Calculated properties

Calculations on rhombohedral Ru₂RhCo₂ [R3m] with r²SCAN yield a net magnetic moment of 0.9 μB per atom.